DFT-PBEsol run on Fe2Ni7 (space group P-31m) finished: lowest optical phonon at the zone centre (negative if imaginary) = 128.5 cm⁻¹